{"formula": "rhombohedral Cs2H6SnO6", "sg": "#148", "xc": "PBE", "K0 [GPa]": 20}
{"formula": "tetragonal Li4BaSe2I2", "sg": "#123", "xc": "PBE", "K0 [GPa]": 22}
{"formula": "Na2Li2Ta3NbO12", "sg": "R3", "xc": "MACE-MPA-0 (machine-learned potential)", "K0 [GPa]": 101}
{"formula": "trigonal GaAlNP", "sg": "#156", "xc": "PBEsol", "K0 [GPa]": 118}
{"formula": "orthorhombic MgZnGe4O10", "sg": "#38", "xc": "PBE", "K0 [GPa]": 163}
{"formula": "tetragonal Pb4SnSe5", "sg": "#139", "xc": "PBE", "K0 [GPa]": 48}
{"formula": "trigonal Cd6S3TeSe2", "sg": "#157", "xc": "PET-OMat-S+D3(BJ) (machine-learned potential)", "K0 [GPa]": 52}
{"formula": "rhombohedral Li2TaNbO6", "sg": "#146", "xc": "PBEsol", "K0 [GPa]": 121}